First-principles data

When a C_3≡Si• defect near the interface of SiO2 on the polar faces of 4H-SiC (0.8 Å into the 4H-SiC from interface 1, the Si face, (0001), of 4H-SiC against SiO2, total charge 0, reaction: Si-H + H′2 → Si-H′ + HH′) is calculated with r²SCAN (remark: one path at one site in one model; an end point may not be fully relaxed; the reactants have a lower arrangement; the same calculation in HSE06 missed its lab check), the activation barrier in the forward direction is 2.65 eV.

We ran HSE06+D3(BJ) on a regular Al-O bond near the interface of amorphous Al2O3 on monolayer MoS2 (2.1 Å into the amorphous Al2O3 from interface 1, total charge 0, reaction: among the atoms of Al-O + HF, a step that breaks Al-O, Al-O, Al-O and O-H and forms Al-O, Al-O and O-H) (remark: one path at one site in one model; a more direct path may be much lower; may include a change elsewhere in the stack; not checked against measurements) and found that its activation barrier in the forward direction is 0.49 eV and its backward barrier is 0.83 eV.

When an N vacancy near the interface of Al2SiO5 on GaN(0001) (4.1 Å into the GaN from interface 1, the Ga face, (0001), of GaN against Al2SiO5, total charge +2, reaction: H in the N vacancy → the vacancy + H on a nearby anion) is calculated with HSE (remark: one path at one site in one model; not checked against measurements), the activation barrier in the forward direction is 2.25 eV, the backward barrier is 1.48 eV and the E_FS − E_IS is 0.77 eV.

We ran r²SCAN on an O vacancy near the interface of amorphous Hf0.5Zr0.5O2 on amorphous SiO2 (2.7 Å into the amorphous Hf0.5Zr0.5O2 from interface 1, total charge +1, reaction: H in the O vacancy → the vacancy + H on a nearby anion) (remark: one path at one site in one model; not checked against measurements) and found that its activation barrier in the forward direction is 3.10 eV, its backward barrier is 0.29 eV and its E_FS − E_IS is 2.81 eV.

We ran HISS on an O monovacancy near the interface of Al2O3-capped, As-terminated GaAs(001) (2.2 Å into the amorphous Al2O3 from interface 1, the upper As-terminated (001) face of GaAs against Al2O3, total charge +1, reaction: H in the O vacancy → the vacancy + H on a nearby anion) (remark: one path at one site in one model; an end point may not be fully relaxed; more than one step, with one saddle converged; not checked against measurements) and found that its activation barrier in the forward direction is 2.26 eV and its backward barrier is 0.50 eV.

We ran HSE on near-interfacial oxygen vacancy in the HfSiO4/Si(001) system (7.1 Å into the amorphous HfSiO4 from interface 1, the upper (001) face of Si against HfSiO4, total charge +1, reaction: H in the O vacancy → the vacancy + H on a nearby anion) (remark: one path at one site in one model; not checked against measurements) and found that its activation barrier in the forward direction is 2.63 eV.

When an unbroken Al-O bond near the interface between amorphous Al2O3 and SnO(001) (1.5 Å into the amorphous Al2O3 from interface 1, total charge 0, reaction: Al-O + H2 → Al-H + H-O) is calculated with r2SCAN+rVV10 (remark: one path at one site in one model; not checked against measurements), the activation barrier in the forward direction is 0.42 eV, the backward barrier is 0.54 eV and the E_FS − E_IS is -0.11 eV.

We ran HISS on V_O near the m-HfO2(001)/a-SiO2 interface (0.5 Å into the monoclinic HfO2 from interface 2, total charge +2, reaction: H in the O vacancy + H on a nearby anion → the vacancy + H2) (remark: one path at one site in one model; an end point may not be fully relaxed; more than one step, with one saddle converged; the path dips below its start; not checked against measurements) and found that its activation barrier in the forward direction is 0.32 eV.

When a Sb_2O≡Ga• centre near the interface of Al2O3 on Ga-terminated GaSb(001) (0.2 Å into the GaSb from interface 1, the upper cation-terminated (001) face of GaSb against Al2O3, total charge +1, reaction: Ga-H + H on an anion → bare Ga + H2) is calculated with HISS (remark: one path at one site in one model; the reactants have a lower arrangement; not checked against measurements), the activation barrier in the forward direction is 0.45 eV and the E_FS − E_IS is 0.12 eV.

When a Ge dangling bond with two Ge and one Si back-bond near the SiO2/Si0.25Ge0.75(001) interface, the Si0.25Ge0.75 relaxed (0.5 Å into the Si0.25Ge0.75 from interface 2, total charge 0, reaction: Ge-H + HF → Ge-F + H2) is calculated with HSE (remark: one path at one site in one model; not checked against measurements), the activation barrier in the forward direction is 1.70 eV.

We ran r2SCAN+rVV10 on regular Hf–O bond, near-interface, HfO2 on Si(001) (1.7 Å into the amorphous HfO2 from interface 1, the upper (001) face of Si against HfO2, total charge 0, reaction: Hf-O + NH3 → Hf-NH2 + H-O) (remark: one path at one site in one model; the bonds that change differ from those named; not checked against measurements) and found that its activation barrier in the forward direction is 1.50 eV, its backward barrier is 0.49 eV and its E_FS − E_IS is 1.00 eV.

When a regular Ga-O bond in the near-interface region of SiO2 on the polar surfaces of GaN (0.0 Å into the GaN from interface 1, the Ga face, (0001), of GaN against SiO2, total charge 0, reaction: among the atoms of Ga-O + HF, a step that breaks Ga-O, Ga-F and O-H and forms Ga-F, Ga-O and O-H) is calculated with r2SCAN+rVV10 (remark: one path at one site in one model; a more direct path may be much lower; may include a change elsewhere in the stack; not checked against measurements), the activation barrier in the forward direction is 0.46 eV and the backward barrier is 1.11 eV.